Computed values

Sc8PtGa2 (space group No. 12) | r²SCAN | PDOS(E_F) of scandium 3d orbitals per eV per atom of Sc 0.96 | PDOS(E_F) of platinum 5d orbitals per eV per atom of Pt 0.20 | PDOS(E_F) of gallium 4s orbitals per eV per atom of Ga 0.010 | PDOS(E_F) of gallium 4p orbitals per eV per atom of Ga 0.17
PdAu6 (space group No. 123) | r²SCAN | Drude plasma energy ħΩ_p 6.27 eV | RMS Fermi velocity 10.1 ×10⁵ m/s | electrical resistivity times electron MFP 13.1 ×10⁻¹⁶ Ω m² | lowest plasma frequency ω_p 6.13 eV | largest principal plasma frequency 6.33 eV | ρλ product along the best axis 13.1 ×10⁻¹⁶ Ω m²